Computed values

one adsorbed hafnium atom at a step with a triangular microfacet (B type) on the (111) surface of iridium; DFT (PBEsol) (remark: the same calculation in r2SCAN+rVV10 missed its lab check on barriers); activation energy for adatom hopping on the upper terrace 0.416 eV; diffusion barrier for hopping along the lower step edge 0.648 eV; step-down diffusion barrier via the hopping mechanism, relative to the upper-edge site 0.899 eV; ES barrier for descent by hopping, E_saddle(step) − E_saddle(terrace) 0.565 eV; step-down diffusion barrier via atomic exchange, relative to the upper-edge site 0.751 eV; ES barrier for descent by exchange, E_saddle(step) − E_saddle(terrace) 0.417 eV
a single Al adatom at an A step (with a square microfacet), with Zn in every second site of its edge, of Al(111); DFT (PBEsol) (remark: the same calculation in r2SCAN+rVV10 missed its lab check on barriers; the adatom is metastable, as it's lower once it enters or rearranges the surface; the added element's arrangement is assumed); activation energy for adatom hopping on the upper terrace 0.030 eV; diffusion barrier for hopping along the lower step edge 0.400 eV; step-down diffusion barrier via atomic exchange, relative to the upper-edge site 0.000 eV; ES barrier for descent by exchange, E_saddle(step) − E_saddle(terrace) 0.016 eV